## Au2Cd3 in P-3m1
HSE03 results
remark: without LO-TO splitting
ω_max(Γ): 150 cm^-1

## β-ErH2, biaxially strained by -1% in the (110) plane
SevenNet-0 (machine-learned potential) results
E_strained − E_unstrained: 0.874 meV per atom
mean in-plane stress σ∥ (positive = tensile): -1.244 GPa